DFT results

MgSiB₄ (Pmmm, no. 47) | HSE06 (remark: doubtful: it includes the strain energy of another functional's geometry) | energy difference ΔE with respect to the P6/mmm ordered configuration: -0.723 meV atom⁻¹